Calculated properties

We ran DFT-r2SCAN on GaCuLa (space group P6̄m2) and found that its number of electrons in occupied 5d states per La atom is 2.1, its La 5d-band center vs. E_F (occupied states) is -2.31 eV, its number of electrons in occupied 4f states per La atom is 0.2, its La 4f-band center vs. E_F (occupied states) is -1.42 eV, its number of electrons in occupied 3d states per Cu atom is 9.7 and its Cu 3d-band center vs. E_F (occupied states) is -3.15 eV. When ThGa₂Cl₆ (space group P2₁/c) is calculated with r2SCAN+rVV10, the main component V_zz of the EFG tensor at Ga is -0.62 ×10²¹ V/m², the asymmetry parameter η of the Ga EFG tensor is 0.56, the absolute value of the nuclear quadrupole coupling constant of gallium is 2.56 MHz, the highest NQR transition frequency for Ga is 1.35 MHz, the main component V_zz of the EFG tensor at Th is 21.8 ×10²¹ V/m² and the asymmetry parameter η of the Th EFG tensor is 0.41. We ran DFT-r2SCAN on SnAg₅Mg₄ (space group P4/mmm) and found that its interband ε_2 at 0.5 eV is 128, its interband ε_2 at 0.75 eV is 64, its interband ε_2 at 1 eV is 32, its interband ε_2 at 1.25 eV is 26, its interband ε_2 at 1.5 eV is 30 and its interband ε_2 at 2 eV is 21. When Ga₂Zn₃Au₈ (space group Cmmm) is calculated with DFT-r2SCAN, the spectral reflectance R(λ) at 450 nm is 71 %, the spectral reflectance R(λ) at 550 nm is 81 %, the spectral reflectance R(λ) at 633 nm is 88 % and the spectral reflectance R(λ) at 650 nm is 88 %.